Computed values

Formula; Case; Functional; Remark; Initial-state Ga 1s binding-energy shift (relative to its element's mean in the defect-free film) [eV]; Initial-state Ga 1s binding-energy shift (relative to the same atom without the defect) [eV]
amorphous InGaZnO4; "Ga atom (bonded to 5 O; 3.35 Å from the defect) at an O vacancy (charge +2; the missing O was bonded to 2 In and 2 Zn; nearest metals Zn at 2.1 Å, In at 2.3 Å, In at 2.4 Å, Zn at 2.6 Å and Ga at 3.2 Å)"; r²SCAN; "not checked against measurements; a learned potential made the glass; without the cell's charged background, about 0.2 eV higher per unit of positive charge; with the core hole its sign may differ"; 0.24; 0.19
a-Ga2O3; "Ga atom (bonded to 4 O; 3.60 Å from the defect) at an O vacancy (charge 0; the missing O was bonded to 3 Ga; nearest metals Ga at 1.5 Å, Ga at 1.6 Å, Ga at 2.5 Å, Ga at 3.3 Å and Ga at 3.3 Å)"; r²SCAN; "not checked against measurements; a learned potential made the glass; with the core hole its sign may differ"; 0.10; -0.11
amorphous In-Ga-Zn oxide (In:Ga:Zn = 1:3:2); "Ga atom (bonded to 4 O; 3.76 Å from the defect) at interstitial H (charge -1; as a hydroxyl; nearest metals Ga at 2.4 Å, Zn at 2.7 Å, Ga at 2.9 Å, In at 3.1 Å and In at 3.2 Å)"; r²SCAN; "not checked against measurements; a learned potential made the glass; metals trap two of the electrons, and in HSE06 such forms are almost never as stable as charge +1; includes a lasting rearrangement of the glass; without the cell's charged background, about 0.2 eV higher per unit of positive charge; with the core hole its sign may differ"; 0.22; -0.05